First-principles data

crystal; space group; case; functional; remark; result; measured
Mg3Ga3Si2TaO14; P321; -; r²SCAN; -; atomic volume 11 Å3/atom; -
Heusler NbNi2Sn; -; -; RPA@PBEsol; doubtful: it includes the strain energy of another functional's geometry; enthalpy of formation -0.3 eV atom⁻¹; -
Zr2N2O; I4/mmm; -; r²SCAN; doubtful; electron band mass 0.37 m_0; -
Li2ZnSnSTe3; Cm; -; r2SCAN+SOC; doubtful: it includes the strain energy of another functional's geometry; enthalpy of formation -0.7 eV atom⁻¹; -
YSc2InN4; P4/mmm; +2% biaxial strain in the (001) plane; MACE-MPA-0 (machine-learned potential); without LO-TO splitting; top zone-centre optical mode 495 cm-1; -
SrCaSF2; P4/mmm; 2 + 2 superlattice; SevenNet-l3i5+D3(BJ) (machine-learned potential); -; atomic volume 18 Å3/atom; -
ZnInGaZrN4; Pm; -; r²SCAN; -; atomic volume 14 Å3/atom; -
CrGa2; P6/mmm; -; GGA-PBEsol; -; magnetic moment 0.9 μB/atom; -
BaHfAs2; R-3m; -; rev-vdW-DF2; -; calculated band gap Eg 0.0 eV; -
LaPbSbO6; P312; under 20 GPa pressure; r²SCAN; without LO-TO splitting; top zone-centre optical mode 747 cm-1; -
Al5P4As; R3m; -; PET-OMat-S (machine-learned potential); -; enthalpy of formation -0.6 eV atom⁻¹; -
KLi5F6; C2/m; -; LDA; -; calculated band gap Eg 7.2 eV; -
K2CaCdBi2; P-4m2; -; LDA; doubtful: the gap is so narrow that the bands may be crossed or inverted; calculated band gap Eg 0.1 eV; -
CaCuZnAl; R3m; -; PET-MAD-S 1.6 (machine-learned potential); -; atomic volume 20 Å3/atom; -
TiSiO4; I41/a; on the lattice of ZrSiO4; r²SCAN; -; static dielectric constant κ 37; Ti0.5Si0.5O2 (alloy): static permittivity 23 (sol-gel film calcined at 600 C, 0.5 kHz to 13 MHz, approximate)
cubic tin dioxide; Pa-3; uniaxial strain ε = +1% along [111]; r²SCAN; -; lowest q = 0 optical phonon frequency ν_opt (minus sign if imaginary) 108.5 cm-1; -
Mg2CdHgZn2Te6; P2; biaxial ε∥ = +1.2%, (001) plane; r²SCAN; -; atomic volume 30 Å3/atom; -
ZrPbTeSe6; Cm; -; GGA-PBEsol; doubtful: the cell and its end members may not have kept one structure; enthalpy of mixing ΔH_mix from the C2/m end members Pb2TeSe6 and Zr2TeSe6 66.14 meV per atom; -
HfTaIr4Zn2; P4/mmm; -; PET-OMat-S (machine-learned potential); -; enthalpy of formation -0.6 eV atom⁻¹; -
Au2AgGa; I4/mmm; lattice parameters set to Pt2AgGa values; GGA-PBEsol; -; lowest q = 0 optical phonon frequency ν_opt (minus sign if imaginary) 86.83 cm-1; -
Ti2Se; P6_3/mmc; -; HISS; -; DOS near EF (about ±0.2 eV) 0.413 states/eV per atom; -
AgSbSe; Pnma; -; r²SCAN; -; "lowest q = 0 optical phonon frequency ν_opt (minus sign if imaginary) 13.66 cm-1; average lattice thermal conductivity at 300 K 0.931 W m-1 K-1; orientation-averaged phonon thermal conductivity at 300 K for isotopically pure material 0.933 W m-1 K-1"; -
MgTl2SiTe4; I-42m; +3% uniaxial strain along [100]; r²SCAN; -; "E_strain 2.117 meV per atom; uniaxial stress (tension positive) 0.679 GPa"; -
In3GaSe2S2; R3m; biaxial ε∥ = -1%, (0001) plane; rVV10; without LO-TO splitting; top zone-centre optical mode 276 cm-1; -